First-principles data

We ran HSE06 hybrid DFT on Ca on Al's site in wurtzite AlN (space group P63mc) (charge +1, spin 1, about Cs symmetry, nucleus: Al with 4 N at 1.85 to 1.94 Å, 1.94 Å from the atom with the most spin, mean of 2 alike) and found that its quadrupole coupling eQVzz/h of ²⁷Al is 9.41 MHz, its field-gradient asymmetry η is 0.44, its net spin on the atom (in its Voronoi cell) is -0.002 electrons, its net s spin on the atom (in its PAW sphere) is -0.003 electrons, its net p spin on the atom (in its PAW sphere) is -0.005 electrons and its net d spin on the atom (in its PAW sphere) is 0.003 electrons.

We ran RPBE on a single H adatom on Al(100) (remark: not checked against measurements) and found that its adsorption energy from the free atom (negative if bound) is -2.143 eV.